ωB97X-D3(BJ) run on pre-reaction complex of the gas-phase ligand exchange HfH(CH3O)3 + BH3 → HfH2(CH3O)2 + BH2OCH3, multiplicity = 1 finished: H-B Mayer bond order (extra bond between the reactants) = 0.73, q_Hirshfeld (first reactant fragment) = 0.21 e